First-principles data

* LiCuMgSnS4 (Pc): DFT (r2SCAN) formation energy -0.97 eV per atom
* (110)-oriented Na2MoTe4O12 surface (C2/c): DFT (r2SCAN) surface energy 0.29 J/m²
* (111)-oriented FeNiGa6 surface (Pmn21): DFT (r2SCAN) (remark: on the FeGa2 side of (111), next to Fe) barrier to splitting adsorbed H2 in r2SCAN 0.09 eV, transition-state energy for splitting H2 in r2SCAN -0.72 eV, energy of H2's fragments side by side in r2SCAN -0.72 eV
* YGaTe (P4/nmm): r2SCAN+rVV10 density 6.16 g/cm³, energy above competing phases 237 meV/atom, cohesive energy 4.26 eV/atom, states at Fermi level 0.36 per eV per atom
* SrSn2As2 (R-3m): r2SCAN+rVV10 density 5.73 g/cm³, cohesive energy 3.65 eV/atom, states at Fermi level 0.017 per eV per atom
* Zr2SnGeSbTe (P4mm): DFT (r2SCAN) mean surface energy of the equilibrium shape 0.53 J/m², share of the equilibrium shape on its main form of face 63 %, flatness of the equilibrium shape 3.46, elongation of the equilibrium shape 1, sphericity of the equilibrium shape 0.72, formation energy of a 5 nm particle -0.572 eV per atom
* GaCl3 (P21/c): hybrid DFT (HSE06) theoretical band gap 5.35 eV
* ordered In0.5Al0.5Sb (Pna21): r2SCAN+rVV10 theoretical least direct gap 0.96 eV
* W4PoO15 (P-1): r2SCAN+U volume 13.0 Å³ per atom
* TiAs2O5 (P21/c): hybrid DFT (HSE06) formation energy -1.92 eV per atom
* GeF2 (P212121): r2SCAN+D4 formation energy -2.20 eV per atom; vs measured: formation enthalpy = -157.3 kcal/mol (single crystal, 298 K, fluorine bomb calorimetry)
* Cu2In2Se3S (C2), point defect H_i: r2SCAN, against HSE06's band edges formation energy of interstitial H⁺ at the valence-band top 0.95 eV